r²SCAN run on Sc-Sn-Bi compound Sc₅SnBi₄ (I4/m), arsenic-for-bismuth substitution, 1 in 12 finished: lattice parameter along the a axis = 9.415 Å, unit-cell parameter c = 5.951 Å, ⟨d_NN⟩ (dopant site, 6-fold coordination) = 2.814 Å, change in average atomic volume = -1.784 %
optPBE-vdW run on strontium copper hafnium selenide (Sr₂Cu₂HfSe₅) (C2/m), (010)-oriented surface, 8.0 Å film finished: IP = 4.8 eV
LDA run on cesium molybdenum oxide (CsMoO₃) (P2₁/m), (110)-oriented surface, 8.0 Å film finished: electron affinity (EA) = 3.0 eV
TPSS run on Ga₂Al₃As₂Sb₃ (R3m) finished: calculated band gap E_g = 0.0 eV
BEEF-vdW run on Ti5MoCu2 (I4/mmm), neutral Mo vacancy, 32-atom cell finished: average DOS within approximately ±0.4 eV of the Fermi level = 1.405 states/eV per atom
r2SCAN+rVV10 run on indium gallium aluminum nitride (In₄GaAl₃N₈) (Cm), neutral nitrogen-site vacancy (site 6 of 8), 32-atom cell, from the pure elements finished: formation enthalpy = 2.1 eV
r2SCAN+rVV10 run on NiCu2Si (I-4m2), (100) surface, 3.6 Å film finished: specific surface energy = 1.8 J/m2
LDA run on CrMn2Co (P4/mmm) (remark: doubtful: it includes the strain energy of another functional's geometry) finished: ΔH_f = 0.1 eV/atom
r2SCAN+D3(BJ) run on In6Ga2TeSe7, Cd substituting for In (site 3 of 6) in a sheet, 1 in 12 finished: electron affinity (EA) = 5.6 eV
HSE03 run on calcium palladium gallium germanide (CaPdGa₂Ge) (I4mm) finished: average DOS within approximately ±0.4 eV of the Fermi level = 0.264 states/eV per atom
r²SCAN run on H₃CuZnO₃Cl (P2₁/m), neutral hydrogen-site vacancy (site 1 of 2), 36-atom cell finished: average outward relaxation of the first-neighbor shell around the defect = 0.201 Å, displacement d_max of the most displaced host atom = 0.233 Å
GGA-PBEsol run on Mn2FeCo (R3m), (11-20) surface, 7.3 Å film (remark: doubtful) finished: calculated band gap E_g = 0.0 eV
LDA run on cobalt iron silicide (Co₂FeSi) (Fm-3m), antimony-for-silicon substitution, 1 in 8 (remark: doubtful) finished: degree of spin polarisation around E_F = -64.95 %
PET-OMat-S (machine-learned potential) run on Pt-Pd-Cu compound PtPdCu₂ (Fm-3m), (110)-oriented surface, 4.2 Å film finished: specific surface energy = 1.5 J/m2
GGA-PBEsol run on Fe-Co-Pd-Ni compound Fe₃Co₃PdNi₉ (Pm), neutral nickel-site vacancy (site 4 of 9), 32-atom cell finished: average DOS within approximately ±0.4 eV of the Fermi level = 1.079 states/eV per atom, degree of spin polarisation around E_F = -54.06 %, M_tot per cell = 37.25 Bohr magnetons, largest atomic spin magnetic moment = 2.791 Bohr magnetons
EAM (force field) run on Ti-Cu-Ag compound Ti₄Cu₅Ag (Cmmm) (remark: doubtful: it relaxed to a cell whose proportions differ from the given one's by over 8%) finished: elastic-constant Debye temperature T_D = 278.4 K
r²SCAN run on Hf-Zr-Co compound Hf₂ZrCo₃ (P4/mmm), (110)-oriented surface, 6.6 Å film finished: average DOS within approximately ±0.2 eV of the Fermi level = 0.661 states/eV per atom, degree of spin polarisation around E_F = -18.24 %, largest atomic spin magnetic moment = 1.402 Bohr magnetons
BEEF-vdW run on Ti-Mn-Pd-Zn compound TiMnPd₆Zn₈ (I4/mmm) (remark: doubtful) finished: average DOS within approximately ±0.4 eV of the Fermi level = 0.456 states/eV per atom, degree of spin polarisation around E_F = -9.55 %, largest atomic spin magnetic moment = 3.538 Bohr magnetons, mixing enthalpy with respect to P4/mmm MnPd₃Zn₄ and P4/mmm TiPd₃Zn₄ = -0.445 meV atom⁻¹
HSE run on Co-Ni-Pt-Al compound Co₄NiPtAl₆ (C2/m) finished: average DOS within approximately ±0.4 eV of the Fermi level = 0.274 states/eV per atom, degree of spin polarisation around E_F = -3.56 %, largest atomic spin magnetic moment = 1.188 Bohr magnetons
mBEEF run on Sc8C2N3 (C2/m), (110) surface, 16.6 Å film finished: average DOS within approximately ±0.2 eV of the Fermi level = 0.617 states/eV per atom
r2SCAN+SOC run on hafnium tantalum tungsten silicide (HfTaW₂Si₂) (Fmm2), (110)-oriented surface, 8.7 Å film finished: WF = 4.1 eV
BEEF-vdW run on ordered HfAl₂.₅Ga₀.₅ (C222) finished: volume per atom = 17 Å³/atom
r2SCAN+D3(BJ) run on Ca2Zn2SiGe (P-6m2), (11-20) surface, 6.3 Å film finished: average DOS within approximately ±0.2 eV of the Fermi level = 0.472 states/eV per atom
LDA run on Mg-Pd-Au-Zn compound MgPdAuZn (F-43m), (110)-oriented surface, 11.1 Å film (remark: doubtful) finished: average DOS within approximately ±0.2 eV of the Fermi level = 0.362 states/eV per atom